Computed values

formula  space group  theory  result
CuGaSiSe4  I-4  DFT-PBEsol  elastic Debye temperature θ_D 266.3 K
Lu2In2GaN5  R-3m  DFT-PBEsol  formation energy from the elements -0.69 eV/atom